Computed values

When Ru(PF2)2(PF3)2 adsorbed on Ru(0001) is calculated with rev-vdW-DF2, the nearest-neighbor distance from adsorbate Ru to surface Ru is 2.64 Å, the smallest bond length between P of the adsorbate and Ru of the surface is 2.30 Å, the largest Ru-P bond length inside the adsorbate is 2.43 Å and the largest F-P bond length inside the adsorbate is 1.65 Å.